Task: estimate the r2SCAN result for cubic Mg2Ge3O8 (space group No. 212).
Answer: crystallographic density D_x 4.67 g/cm3, decomposition energy ΔE_d (compound minus competing phases) 47 meV per atom and atomisation energy per atom 5.09 eV per atom

Q: What does r2SCAN+rVV10 give for K2AgIrBr6 (space group P-3m1)?
A: The crystallographic density D_x is 4.63 g/cm3, the decomposition energy ΔE_d (compound minus competing phases) is 37 meV per atom and the atomisation energy per atom is 3.15 eV per atom.

Q: What does r2SCAN+rVV10 give for Ba3Te2O9 (space group P63/mmc)?
A: The crystallographic density D_x is 6.39 g/cm3, the decomposition energy ΔE_d (compound minus competing phases) is -29 meV per atom and the atomisation energy per atom is 4.90 eV per atom.

Task: estimate the r2SCAN+rVV10 result for rhombohedral aluminum monosulfide (AlS) (space group No. 160).
Answer: crystallographic density D_x 2.25 g/cm3, decomposition energy ΔE_d (compound minus competing phases) 40 meV per atom and atomisation energy per atom 4.42 eV per atom

Task: estimate the r2SCAN result for KBiO3 (space group I4/mcm).
Answer: crystallographic density D_x 6.75 g/cm3, decomposition energy ΔE_d (compound minus competing phases) 66 meV per atom, atomisation energy per atom 3.55 eV per atom and Fermi-level density of states 0.21 per eV per atom

Task: estimate the r2SCAN+rVV10 result for BaPd2Ge (space group Pmmn).
Answer: crystallographic density D_x 7.58 g/cm3, decomposition energy ΔE_d (compound minus competing phases) 29 meV per atom, atomisation energy per atom 4.50 eV per atom and Fermi-level density of states 0.40 per eV per atom

Task: estimate the r2SCAN result for B2 cadmium oxide.
Answer: crystallographic density D_x 8.83 g/cm3, decomposition energy ΔE_d (compound minus competing phases) 422 meV per atom and Fermi-level density of states 0.06 per eV per atom
In experiments on CdO (rock salt, Fm-3m), the density is 8.2386 g/cm³ (300 K, X-ray density).

Q: What does r2SCAN give for monoclinic NaCaTiTaO6 (space group No. 7)?
A: The crystallographic density D_x is 5.64 g/cm3, the decomposition energy ΔE_d (compound minus competing phases) is 12 meV per atom and the atomisation energy per atom is 6.45 eV per atom.

Task: estimate the r2SCAN result for trigonal YTiSbO6 (space group No. 149).
Answer: crystallographic density D_x 5.23 g/cm3, decomposition energy ΔE_d (compound minus competing phases) 20 meV per atom and atomisation energy per atom 6.00 eV per atom

Task: estimate the r2SCAN result for monoclinic K2NdAs5O15 (space group No. 9).
Answer: crystallographic density D_x 3.87 g/cm3 and decomposition energy ΔE_d (compound minus competing phases) 36 meV per atom

Q: What does r2SCAN give for tetragonal AgGaAl4S8 (space group No. 111)?
A: The crystallographic density D_x is 2.96 g/cm3, the decomposition energy ΔE_d (compound minus competing phases) is 16 meV per atom and the atomisation energy per atom is 4.18 eV per atom.

Task: estimate the r2SCAN result for rhombohedral MnZrO3 (space group No. 148).
Answer: crystallographic density D_x 5.28 g/cm3, decomposition energy ΔE_d (compound minus competing phases) 62 meV per atom and atomisation energy per atom 6.44 eV per atom

Q: What does r2SCAN+U give for CrZr2O6 (space group P-1)?
A: The crystallographic density D_x is 5.65 g/cm3 and the decomposition energy ΔE_d (compound minus competing phases) is 140 meV per atom.

Task: estimate the r2SCAN result for rhombohedral CuInAl4S8 (space group No. 160).
Answer: crystallographic density D_x 3.48 g/cm3, decomposition energy ΔE_d (compound minus competing phases) 29 meV per atom and atomisation energy per atom 4.22 eV per atom

Q: What does r2SCAN+rVV10 give for hexagonal ZrCo3B2 (space group No. 191)?
A: The crystallographic density D_x is 7.95 g/cm3, the decomposition energy ΔE_d (compound minus competing phases) is 54 meV per atom, the atomisation energy per atom is 6.08 eV per atom and the Fermi-level density of states is 0.49 per eV per atom.

Task: estimate the r2SCAN result for hexagonal HfNbPt6 (space group No. 194).
Answer: crystallographic density D_x 18.86 g/cm3, decomposition energy ΔE_d (compound minus competing phases) 28 meV per atom, atomisation energy per atom 6.77 eV per atom and Fermi-level density of states 0.42 per eV per atom

Q: What does r2SCAN+rVV10 give for Ag2InGaTe4 (space group I-4)?
A: The crystallographic density D_x is 5.95 g/cm3, the decomposition energy ΔE_d (compound minus competing phases) is 2 meV per atom and the atomisation energy per atom is 3.07 eV per atom.

Q: What does r2SCAN give for orthorhombic Ca2LaRh (space group No. 63)?
A: The crystallographic density D_x is 4.19 g/cm3, the decomposition energy ΔE_d (compound minus competing phases) is -5 meV per atom, the atomisation energy per atom is 3.80 eV per atom and the Fermi-level density of states is 0.49 per eV per atom.

Q: What does r2SCAN+rVV10 give for tetragonal Ca4MnSe5 (space group No. 82)?
A: The crystallographic density D_x is 3.11 g/cm3, the decomposition energy ΔE_d (compound minus competing phases) is 302 meV per atom and the atomisation energy per atom is 4.34 eV per atom.

Task: estimate the r2SCAN+rVV10 result for ScSbSe2 (space group R-3m).
Answer: crystallographic density D_x 5.11 g/cm3, decomposition energy ΔE_d (compound minus competing phases) 174 meV per atom, atomisation energy per atom 4.22 eV per atom and Fermi-level density of states 0.18 per eV per atom

Task: estimate the r2SCAN result for Sc4PdZn3 (space group Im-3m).
Answer: crystallographic density D_x 5.48 g/cm3, decomposition energy ΔE_d (compound minus competing phases) 0 meV per atom, atomisation energy per atom 3.61 eV per atom and Fermi-level density of states 0.70 per eV per atom

Task: estimate the PBEsol result for tetragonal Pd5InAl2 (space group No. 139).
Answer: crystallographic density D_x 9.81 g/cm3, decomposition energy ΔE_d (compound minus competing phases) 13 meV per atom and Fermi-level density of states 0.37 per eV per atom

Q: What does r2SCAN give for tetragonal SrCu9Zn2 (space group No. 141)?
A: The crystallographic density D_x is 7.80 g/cm3, the decomposition energy ΔE_d (compound minus competing phases) is 29 meV per atom, the atomisation energy per atom is 3.37 eV per atom and the Fermi-level density of states is 0.32 per eV per atom.

Task: estimate the r2SCAN+U result for monoclinic GaV3O8 (space group No. 8).
Answer: crystallographic density D_x 4.26 g/cm3 and decomposition energy ΔE_d (compound minus competing phases) 32 meV per atom